{"formula": "YScPd", "sg": "P-62m", "case": "(10-10) surface, 12.2 Å film", "xc": "r2SCAN+SOC", "remark": "doubtful: it includes the strain energy of another functional's geometry", "surface energy γ [J m⁻²]": 1.27}
{"formula": "InAlPSb", "sg": "P3m1", "case": "Va_{In}⁰ defect, 36-site supercell, all Δμ = 0 relative to the elemental phases", "xc": "vdW-DF3-opt1", "remark": "doubtful: it includes the strain energy of another functional's geometry", "energy of formation [eV]": 0.64}
{"formula": "VFeCoGa", "sg": "F-43m", "case": "Va_{Co}⁰ defect, 32-site supercell, all Δμ = 0 relative to the elemental phases", "xc": "DFT (r2SCAN)", "remark": "doubtful", "energy of formation [eV]": 0.81}
{"formula": "Sr2PbSnO6(010)", "sg": "P2_1/c", "case": "5.9 Å thick", "xc": "r2SCAN+rVV10", "E_vac − E_CBM [eV]": 3.80}
{"formula": "Zn2MnNbO6", "sg": "P1", "xc": "DFT (r2SCAN)", "magnetization M [μB per atom]": 0.40}
{"formula": "W2RhCo", "sg": "I4/mmm", "case": "Ru substituting for Co, 1 in 8", "xc": "DFT (LDA)", "density of states N(E) averaged over approximately EF ± 0.4 eV [states/eV per atom]": 0.652}
{"formula": "ReB2-type RuB2(10-10)", "case": "7.5 Å thick", "xc": "r2SCAN+rVV10", "E_vac − EF [eV]": 5.01}
{"formula": "gamma-Ni2SiO4", "case": "P_{Ni} defect, 1-in-8 replacement", "xc": "DFT (r2SCAN)", "length of lattice vector a [Å]": 8.159, "relative change in mean atomic volume [%]": 4.149}
{"formula": "BaCaSn2O6", "sg": "Pmn2_1", "case": "Va_{Sn}⁰ defect, 40-atom host supercell", "xc": "DFT (PBEsol)", "total spin magnetic moment of the cell [μB]": 4, "maximum atom-resolved spin moment [μB]": 0.499}
{"formula": "La8Bi3Te4Se", "sg": "R-3m", "case": "Se_{Te}⁰ defect (site 1 of 2), 32-atom host supercell", "xc": "OFR2", "density of states N(E) averaged over approximately EF ± 0.4 eV [states/eV per atom]": 0.600}
{"formula": "Ca2CdAsBi", "sg": "Cmc2_1", "xc": "MACE-MPA-0 (machine-learned potential)", "lowest optical phonon frequency at Γ (imaginary shown as negative) [cm⁻¹]": 36.57}
{"formula": "Cs2YbCl4", "sg": "I4/mmm", "case": "Va_{Cs}⁰ defect, 35-atom host supercell", "xc": "DFT (PBEsol)", "mean outward displacement of first-shell atoms from the defect site [Å]": 0.174, "maximum displacement of a host atom from its unrelaxed position [Å]": 0.320}
{"formula": "La4Al2O", "sg": "I4/mmm", "xc": "DFT (PBEsol)", "second-order elastic constant C33 [GPa]": 70.88, "second-order elastic constant C44 [GPa]": 2.72, "Poisson's ratio (Hill)": 0.390, "polycrystalline longitudinal sound velocity [km s⁻¹]": 3.698, "vt (polycrystal) [km s⁻¹]": 1.569, "elastic Debye temperature θD [K]": 175.2}
{"formula": "Ti2ZnAl2Ga", "sg": "P2/m", "xc": "r2SCAN+D3(BJ)-ATM", "remark": "doubtful: it includes the strain energy of another functional's geometry", "alloy formation enthalpy from the Cmmm parent compounds Ti2ZnAl3 and Ti2ZnGa3 [meV atom⁻¹]": -5.812}
{"formula": "HgPtCl6", "sg": "C2/m", "case": "sheet, 3 layers", "xc": "HISS", "E_vac − E_CBM [eV]": 5.14}
{"formula": "ScPdGa", "case": "thin (001)-oriented layer, ca. 8 Å thick, outermost gallium exchanged for indium", "xc": "DFT (LDA)", "computed bandgap energy [eV]": 0.00}